First-principles data

Calculations on MgSc5Nb6O24 [P1] with r2SCAN yield a calculated band gap E_g of 3.6 eV. Calculations on InGaS2 [Pmn21] with HSE06 yield a calculated band gap E_g of 2.8 eV. Calculations on GaZrF7 [P21] with HSE06 yield a calculated band gap E_g of 8.3 eV. With HSE06, we obtain for SiS [Cmcm] a calculated band gap E_g of 0.8 eV. With HSE06, we obtain for CuCdAlS3 [Cm] a calculated band gap E_g of 1.9 eV. With HSE06, we obtain for NaB5C [P4mm] a calculated band gap E_g of 1.9 eV. Calculations on Na2Ba3Ca5B6N12 [P-1] with HSE06 yield a calculated band gap E_g of 3.5 eV. With HSE06, we obtain for Li2SiB3 [R-3m] a calculated band gap E_g of 1.8 eV. Calculations on Zn23SiS24 [Cm] with HSE06 yield a calculated band gap E_g of 1.8 eV. Calculations on Hf11RuN16 [P2] with r²SCANh yield a calculated band gap E_g of 1.0 eV. With HSE06, we obtain for Al2O3 [C2/c] a calculated band gap E_g of 6.3 eV. When Al2O3 (phase not stated) is measured, the band gap is 8.7 eV. Calculations on Ag6Al5Si6BO24 [P1] with HSE06 yield a calculated band gap E_g of 4.0 eV.